Simulation summary

Compound; Case; Functional; Dipole moment (0.2 Å apart) [D]; Dipole moment (0.25 Å apart) [D]; Dipole moment (0.3 Å apart) [D]; Dipole moment (0.35 Å apart) [D]; Dipole moment (0.4 Å apart) [D]; Dipole moment (0.45 Å apart) [D]
an isolated pair of neutral Mg and Br atoms; lowest electronic state found, positive if the Br end is positive; scalar-relativistic r2SCAN; -0.38; -0.21; 1.91; 2.11; 2.53; 2.88